formula, space group, system, method, remark, result
rutile TiO2, P4_2/mnm, "Re atom occupying a Ti lattice site, μ_tot(q = +1) = 2 μB, μ_tot(q = 0) = 3 μB, q = +1 in a metastable atomic configuration", HSE06 + one-dimensional multiphonon theory, "the carrier changes its orbital on the way; depends on the cell's size; the host also self-traps holes; from an extrapolated curve; such values missed their lab check badly, and real capture can be far faster", "σ_p (direct multiphonon, 300 K, q = 0) 3.1e-21 cm²; σ_p (direct multiphonon, 150 K, q = 0) 6.5e-22 cm²; σ_p (direct multiphonon, 450 K, q = 0) 1.8e-20 cm²; nonradiative hole capture coefficient at 300 K, direct multiphonon emission, for a centre initially in charge state 0 2.3e-14 cm³/s; local Arrhenius activation energy of the cross-section for capturing a hole at charge 0, near 300 K 0.09 eV"
B4 ZnO, -, "defect pair of a Na atom occupying a Zn lattice site and a vacant O site, spin magnetic moments of 0 and 1 μB in charge states +1 and 0, respectively", HISS + one-dimensional multiphonon theory with HSE06 coupling, "one charge is never the lowest (negative U); from an extrapolated curve; other routes probably dominate; near or past the s-wave limit, so it only shows fast capture; such values missed their lab check badly, and real capture can be far faster", "direct multiphonon electron capture cross-section at 300 K, charge state +1 6e-14 cm²"
tetragonal SrTiO3, I4/mcm, "Hg atom occupying a Ti lattice site, spin magnetic moments of 0 and 1 μB in charge states +2 and +1, respectively", HSE06 + one-dimensional multiphonon theory, "one charge is never the lowest (negative U); depends on the cell's size; may include a distortion of the host itself; other routes probably dominate; such values missed their lab check badly, and real capture can be far faster", "direct multiphonon electron capture cross-section at 300 K, charge state +2 3.2e-17 cm²; direct multiphonon electron capture cross-section at 150 K, charge state +2 2.7e-17 cm²; direct multiphonon electron capture cross-section at 450 K, charge state +2 4.8e-17 cm²; C_n (300 K, direct multiphonon capture, defect charge q = +2 before capture) 3.7e-10 cm³/s; activation energy of the electron capture cross-section near 300 K, charge state +2 0.02 eV; σ_p (direct multiphonon, 300 K, q = +1) 1e-17 cm²"
hexagonal La2O3, P-3m1, "N atom occupying an O lattice site, spin magnetic moments of 0 and 1 μB in charge states +5 and +4, respectively", HSE06 + one-dimensional multiphonon theory, "an unsure charge correction; the host also self-traps holes; the repulsion is overstated; such values missed their lab check badly, and real capture can be far faster", "σ_p (direct multiphonon, 300 K, q = +4) 5.7e-23 cm²; σ_p (direct multiphonon, 450 K, q = +4) 3.8e-22 cm²; nonradiative hole capture coefficient at 300 K, direct multiphonon emission, for a centre initially in charge state +4 4.5e-16 cm³/s; local Arrhenius activation energy of the cross-section for capturing a hole at charge +4, near 300 K 0.13 eV"
BN, F-43m, "Ni on B's site, net spin 2 μB at charge +1 and 3 μB at charge 0", HSE06 + one-dimensional multiphonon theory, "the carrier changes its orbital on the way; from an extrapolated curve; such values missed their lab check badly, and real capture can be far faster", "σ_p (direct multiphonon, 300 K, q = 0) 9.8e-15 cm²; σ_p (direct multiphonon, 150 K, q = 0) 1.4e-14 cm²; σ_p (direct multiphonon, 450 K, q = 0) 7.6e-15 cm²; nonradiative hole capture coefficient at 300 K, direct multiphonon emission, for a centre initially in charge state 0 1.1e-07 cm³/s; local Arrhenius activation energy of the cross-section for capturing a hole at charge 0, near 300 K -0.02 eV"
α-quartz SiO2, P3_221, "defect pair of a C atom occupying an O lattice site and interstitial Cu, μ_tot(q = 0) = 1 μB, μ_tot(q = -1) = 0 μB, q = -1 in a metastable atomic configuration", HSE06 + one-dimensional multiphonon theory, "depends on where the coupling is taken; such values missed their lab check badly, and real capture can be far faster", "direct multiphonon electron capture cross-section at 300 K, charge state 0 2.6e-18 cm²; direct multiphonon electron capture cross-section at 150 K, charge state 0 1.7e-18 cm²; direct multiphonon electron capture cross-section at 450 K, charge state 0 5.2e-18 cm²; C_n (300 K, direct multiphonon capture, defect charge q = 0 before capture) 4.4e-11 cm³/s; activation energy of the electron capture cross-section near 300 K, charge state 0 0.03 eV"
zinc-blende GaAs, F-43m, "Ta on Ga's site, net spin 1 μB at charge +1 and 2 μB at charge 0", HSE06 + one-dimensional multiphonon theory, "from an extrapolated curve; other routes probably dominate; such values missed their lab check badly, and real capture can be far faster", "σ_p (direct multiphonon, 300 K, q = 0) 1e-23 cm²; σ_p (direct multiphonon, 450 K, q = 0) 2e-22 cm²; nonradiative hole capture coefficient at 300 K, direct multiphonon emission, for a centre initially in charge state 0 1.6e-16 cm³/s; local Arrhenius activation energy of the cross-section for capturing a hole at charge 0, near 300 K 0.19 eV"
zircon (ZrSiO4), -, "Y atom occupying a Zr lattice site, spin magnetic moments of 2 and 1 μB in charge states +1 and 0, respectively", DD-r2SCAN + one-dimensional multiphonon theory with HSE06 coupling, "the carrier changes its orbital on the way; from an extrapolated curve; near or past the s-wave limit, so it only shows fast capture; such values missed their lab check badly, and real capture can be far faster", "σ_p (direct multiphonon, 300 K, q = 0) 2.4e-14 cm²"
4H-SiC, -, "defect pair of a Ga atom occupying a Si lattice site and a vacant Si site, Si(h)–Si(h) pair, M = 1 μB (q = 0), M = 2 μB (q = -1), metastable at q = -1", DD-r2SCAN + one-dimensional multiphonon theory with HSE06 coupling, "the same atoms are lower as another defect; may be a broken-symmetry spin state; the spin is unsure; the pair isn't bound at some charges; other routes probably dominate; such values missed their lab check badly, and real capture can be far faster", "σ_p (direct multiphonon, 300 K, q = -1) 2.8e-15 cm²"
monoclinic ZrO2, P2_1/c, "Ti atom occupying a Zr lattice site, spin magnetic moments of 0 and 1 μB in charge states 0 and -1, respectively", HISS + one-dimensional multiphonon theory with HSE06 coupling, "depends on where the coupling is taken; such values missed their lab check badly, and real capture can be far faster", "direct multiphonon electron capture cross-section at 300 K, charge state 0 5.9e-16 cm²"
beta-Ga2O3, -, "defect pair of a S atom occupying an O lattice site and a vacant Ga site, CN(Ga site) = 4 O at 1.84 Å on average, CN(O site) = 3 Ga at 1.87 Å on average, total moment 1 μ_B in the 0 charge state and 0 μ_B in the -1 charge state", HSE06 + one-dimensional multiphonon theory, "the same atoms are lower as another defect; such values missed their lab check badly, and real capture can be far faster", "direct multiphonon electron capture cross-section at 300 K, charge state 0 1.9e-16 cm²; direct multiphonon electron capture cross-section at 150 K, charge state 0 3.3e-16 cm²; direct multiphonon electron capture cross-section at 450 K, charge state 0 1.4e-16 cm²; C_n (300 K, direct multiphonon capture, defect charge q = 0 before capture) 4.4e-09 cm³/s; activation energy of the electron capture cross-section near 300 K, charge state 0 -0.02 eV"
wurtzite GaN, P6_3mc, "defect pair of an In atom occupying a Ga lattice site and a native N interstitial, μ_tot(q = +1) = 2 μB, μ_tot(q = 0) = 1 μB, q = 0 in a metastable atomic configuration", r2SCAN + one-dimensional multiphonon theory with HSE06 coupling, "the pair isn't bound at some charges; from an extrapolated curve; such values missed their lab check badly, and real capture can be far faster", "σ_p (direct multiphonon, 300 K, q = 0) 1.3e-17 cm²"
β-Si3N4, P63/m, "Hf on Si's site next to interstitial O, net spin 1 μB at charge -1 and 0 μB at charge -2, in a metastable form at charge -1", HSE06 + one-dimensional multiphonon theory, "one charge is never the lowest (negative U); from an extrapolated curve; other routes probably dominate; such values missed their lab check badly, and real capture can be far faster", "σ_p (direct multiphonon, 300 K, q = -2) 2.6e-15 cm²; σ_p (direct multiphonon, 150 K, q = -2) 3.4e-15 cm²; σ_p (direct multiphonon, 450 K, q = -2) 3.1e-15 cm²; nonradiative hole capture coefficient at 300 K, direct multiphonon emission, for a centre initially in charge state -2 3e-08 cm³/s; local Arrhenius activation energy of the cross-section for capturing a hole at charge -2, near 300 K 0.00 eV"
bixbyite Y2O3, -, "Sb atom occupying an Y lattice site, on Y bonded to 6 O at 2.28 Å on average, magnetization 1 μB per cell at charge +1 and 0 μB per cell at charge 0", HISS + one-dimensional multiphonon theory with HSE06 coupling, "one charge is never the lowest (negative U); the host also self-traps holes; depends on where the coupling is taken; such values missed their lab check badly, and real capture can be far faster", "σ_p (direct multiphonon, 300 K, q = 0) 4.8e-21 cm²"
zinc-blende GaP, F-43m, "antisite Ga on the P sublattice, spin magnetic moments of 1 and 0 μB in charge states -1 and -2, respectively", r2SCAN + one-dimensional multiphonon theory with HSE06 coupling, "from an extrapolated curve; other routes probably dominate; such values missed their lab check badly, and real capture can be far faster", "σ_p (direct multiphonon, 300 K, q = -2) 6.2e-22 cm²"
α-Al2O3, R-3c, "defect pair of a Ga atom occupying an Al lattice site and interstitial H, spin magnetic moments of 0 and 1 μB in charge states -1 and -2, respectively", DD-r2SCAN + one-dimensional multiphonon theory with HSE06 coupling, "from an extrapolated curve; such values missed their lab check badly, and real capture can be far faster", "direct multiphonon electron capture cross-section at 300 K, charge state -1 9e-17 cm²"
monoclinic HfO2, -, "defect pair of a C atom occupying an O lattice site and a vacant O site, at O sites with 4 Hf neighbors (average 2.20 Å) and 3 Hf neighbors (average 2.08 Å), spin moment 0 μB in the +2 charge state and 1 μB in the +1 charge state, with the +2 charge state in a metastable structure", HISS + one-dimensional multiphonon theory with HSE06 coupling, "one charge is never the lowest (negative U); a lower electronic state was found; the carrier changes its orbital on the way; one vibration describes it poorly; the host also self-traps holes; such values missed their lab check badly, and real capture can be far faster", "σ_p (direct multiphonon, 300 K, q = +1) 3e-21 cm²"
zinc-blende SiGe, F-43m, "Cu atom occupying a Si lattice site, ordered alloy, total magnetic moment 0 μB for q = -1 and 1 μB for q = -2", r2SCAN + one-dimensional multiphonon theory with HSE06 coupling, "the spin is unsure; other routes probably dominate; such values missed their lab check badly, and real capture can be far faster", "direct multiphonon electron capture cross-section at 300 K, charge state -1 8.4e-18 cm²"
diamond cubic Si, Fd-3m, "defect pair of a substitutional Au impurity and a substitutional B impurity, spin magnetic moments of 1 and 2 μB in charge states +1 and 0, respectively", HSE06 + one-dimensional multiphonon theory, "the spin is unsure; from an extrapolated curve; such values missed their lab check badly, and real capture can be far faster", "σ_p (direct multiphonon, 300 K, q = 0) 2.4e-15 cm²; σ_p (direct multiphonon, 150 K, q = 0) 9.1e-16 cm²; σ_p (direct multiphonon, 450 K, q = 0) 3.7e-15 cm²; nonradiative hole capture coefficient at 300 K, direct multiphonon emission, for a centre initially in charge state 0 3.7e-08 cm³/s; local Arrhenius activation energy of the cross-section for capturing a hole at charge 0, near 300 K 0.03 eV"
2H-WS2, -, "interstitial H, spin magnetic moments of 1 and 0 μB in charge states 0 and -1, respectively", HSE06 + one-dimensional multiphonon theory, "such values missed their lab check badly, and real capture can be far faster", "direct multiphonon electron capture cross-section at 300 K, charge state 0 1.1e-15 cm²; direct multiphonon electron capture cross-section at 150 K, charge state 0 3.6e-16 cm²; direct multiphonon electron capture cross-section at 450 K, charge state 0 1.8e-15 cm²; C_n (300 K, direct multiphonon capture, defect charge q = 0 before capture) 1.8e-08 cm³/s; activation energy of the electron capture cross-section near 300 K, charge state 0 0.04 eV"
alpha-Ge, -, "defect pair of a substitutional Al impurity and a substitutional N impurity, spin magnetic moments of 1 and 0 μB in charge states -1 and -2, respectively", HISS + one-dimensional multiphonon theory with HSE06 coupling, "one charge is never the lowest (negative U); from an extrapolated curve; other routes probably dominate; such values missed their lab check badly, and real capture can be far faster", "σ_p (direct multiphonon, 300 K, q = -2) 2.4e-15 cm²"
zinc-blende CdTe, -, "Cr atom occupying a Cd lattice site, spin magnetic moments of 3 and 4 μB in charge states +1 and 0, respectively", HSE06 + one-dimensional multiphonon theory, "from an extrapolated curve; such values missed their lab check badly, and real capture can be far faster", "σ_p (direct multiphonon, 300 K, q = 0) 7.2e-15 cm²; σ_p (direct multiphonon, 150 K, q = 0) 4.5e-15 cm²; σ_p (direct multiphonon, 450 K, q = 0) 7.3e-15 cm²; nonradiative hole capture coefficient at 300 K, direct multiphonon emission, for a centre initially in charge state 0 9.5e-08 cm³/s; local Arrhenius activation energy of the cross-section for capturing a hole at charge 0, near 300 K 0.01 eV"
wurtzite AlN, P6_3mc, "defect pair of a Zn atom occupying an Al lattice site and a vacant N site, spin magnetic moments of 0 and 1 μB in charge states +2 and +1, respectively", HSE06 + one-dimensional multiphonon theory, "such values missed their lab check badly, and real capture can be far faster", "σ_p (direct multiphonon, 300 K, q = +1) 1.7e-18 cm²; σ_p (direct multiphonon, 150 K, q = +1) 2e-19 cm²; σ_p (direct multiphonon, 450 K, q = +1) 4.4e-18 cm²; nonradiative hole capture coefficient at 300 K, direct multiphonon emission, for a centre initially in charge state +1 1.6e-11 cm³/s; local Arrhenius activation energy of the cross-section for capturing a hole at charge +1, near 300 K 0.07 eV"
zinc-blende GaSb, -, "vacant Ga site, spin magnetic moments of 1 and 0 μB in charge states -2 and -3, respectively", HSE06 + one-dimensional multiphonon theory, "from an extrapolated curve; other routes probably dominate; such values missed their lab check badly, and real capture can be far faster", "σ_p (direct multiphonon, 300 K, q = -3) 6.5e-22 cm²; σ_p (direct multiphonon, 450 K, q = -3) 7.4e-20 cm²; nonradiative hole capture coefficient at 300 K, direct multiphonon emission, for a centre initially in charge state -3 1.1e-14 cm³/s; local Arrhenius activation energy of the cross-section for capturing a hole at charge -3, near 300 K 0.30 eV"